Simulation summary

formula; symmetry; system; theory; remark; result
In3Ga2Al2P7; I-4m2; -; PET-MAD-S 1.6+D3(BJ) (machine-learned potential); without LO-TO splitting; highest phonon wavenumber at q = 0 (without LO–TO splitting) 456 1/cm
TiCr5; C2/m; lattice parameters set to TiV5 values; DFT (PBEsol); -; minimum optical phonon frequency ω_min at the Γ point (imaginary modes negative) 165.8 1/cm